According to DFT (r2SCAN), TaAlMg2N4 in Pmn2_1 has a rms displacement along one axis at 0 K (Mg) of 0.049 Å, a rms displacement along one axis at 0 K (Al) of 0.043 Å, a rms displacement along one axis at 0 K (Ta) of 0.027 Å and a rms displacement along one axis at 0 K (N) of 0.051 Å.